{"formula": "cassiterite (stannic oxide)", "case": "F–In defect pair (FO–InSn), charge +1, spin 1/2, about Cs symmetry, nucleus: Sn with 6 O at 2.00 to 2.17 Å, 2.17 Å from the atom with the most spin", "xc": "HSE06", "remark": "the isotropic part lacks core polarization", "principal ¹¹⁹Sn hyperfine value (smallest in size) [MHz]": 102, "principal ¹¹⁹Sn hyperfine value (middle in size) [MHz]": 106, "principal ¹¹⁹Sn hyperfine value (largest in size) [MHz]": 118}